Calculated properties

orthorhombic tin lead germanide (SnPbGe₂) (space group Pmc2₁) (under biaxial strain of +0.8% in the (001) plane) was studied in DFT-r2SCAN (remark: without LO-TO splitting), where its highest Γ-point phonon frequency equals 222 cm-1.